Computed values

| formula | symmetry | method | result |
|---|---|---|---|
| HfTa4Mo5 | #123 | r2SCAN | bulk modulus K 219 GPa |
| BaLa3Sc4O11(OH) | #6 | HSE06 | computed minimum direct energy gap 5.83 eV; crystal density 5.63 g/cm3; ΔE vs. competing phases 39 meV atom⁻¹ |